Simulation summary

| formula | symmetry | method | electron effective mass [m0] |
|---|---|---|---|
| hexagonal MgSHI | P63mc, no. 186 | r2SCAN+rVV10 | 0.49 |
| orthorhombic GaLiNa2Br4 | Imma, no. 74 | r2SCAN+rVV10 | 0.64 |
| (C8H6O4)(C4H4N2) | P-1 | r2SCAN+rVV10 | 8.60 |
| tetragonal MnCmO4 | I41/amd, no. 141 | r2SCAN+U | 4.10 |
| Ba2TiSe4 | Pnma | r2SCAN+rVV10 | 1.40 |
| rhombohedral PuGaF6 | R-3m, no. 166 | r²SCAN | 8.50 |
| C14H17NO2 | P21 | r2SCAN+rVV10 | 5.60 |
| rhombohedral K2CaS2O8 | R-3m, no. 166 | r²SCAN | 0.73 |
| monoclinic SnFeF6 | C2/m, no. 12 | r2SCAN+U | 0.60 |
| orthorhombic CrPdAgO4 | Imma, no. 74 | r2SCAN+U | 1.70 |
| hexagonal AlSe (aluminum monoselenide) | P-6m2, no. 187 | r2SCAN+rVV10 | 0.63 |
| monoclinic ordered AgInTe1.5Se0.5 | C2, no. 5 | r2SCAN+rVV10 | 0.07 |
| orthorhombic MgBaSe2 | Cmcm, no. 63 | r2SCAN+rVV10 | 0.46 |
| CdLu2S4 thiospinel | - | r²SCAN | 0.27 |
| cubic Rb3TeF | Pm-3m, no. 221 | r2SCAN+rVV10 | 0.28 |
| Ra2PbTeO6 | Fm-3m | r²SCAN | 0.38 |